Compound & Symmetry & Case & Theory & Remark & Result \\
\hline
C6H12S2 & P-1 & at 1 GPa & PET-MAD-S 1.6+D3(BJ) (machine-learned potential) & - & volume per atom 9.2 A^3/atom \\
VSn3S4Te4 & P3m1 & - & r2SCAN+rVV10 & - & volume per atom 26.3 A^3/atom \\
Ba2Au3In4Ga & P-4m2 & -1% biaxial strain in the (100) plane & PBEsol & doubtful & elastic strain energy 1.789 meV per atom \\
Cd$_{2}$SnS$_{3}$ & No. 71 & - & PBEsol & - & frequency of the lowest Γ-point optical mode (negative values denote imaginary frequencies) 54.18 1/cm \\
B$_{6}$NP$_{5}$ & No. 25 & ε$_{biax}$ = -1.5% in the (001) plane & HSE06 & - & first-shell B bond distance (max.) 1.950 angstrom; relative change in the (001) interplanar spacing 0.669 % \\
BSe & R-3m & at 2 GPa & TASK & - & theoretical direct band gap 3.361 eV \\
Ti$_{6}$SiC$_{2}$F$_{6}$ & No. 162 & - & SG4 & - & theoretical bandgap 0.00 eV \\
CdZr$_{2}$Mo & No. 123 & - & PET-OMat-S (machine-learned potential) & - & ΔE$_{f}$ -0.11 eV per atom \\
Ca$_{5}$Bi$_{2}$O$_{2}$ & No. 123 & - & HSE06 & - & volume per atom 24.3 A^3/atom \\
Fe$_{5}$Ni$_{7}$ & No. 65 & - & MACE-MPA-0 (machine-learned potential) & - & frequency of the lowest Γ-point optical mode (negative values denote imaginary frequencies) 91.88 1/cm \\
Cu$_{2}$Ga$_{4}$S$_{6}$IBr & No. 1 & at a pressure of 6 GPa & r²SCAN & - & volume per atom 20.0 A^3/atom \\
TaFe$_{6}$Cd & No. 123 & lattice parameters set to TaFe$_{6}$Ga values & PBEsol & - & ⟨d$_{NN}$⟩ 2.510 angstrom; average of the 12 shortest interatomic distances from the Cd site 2.562 angstrom \\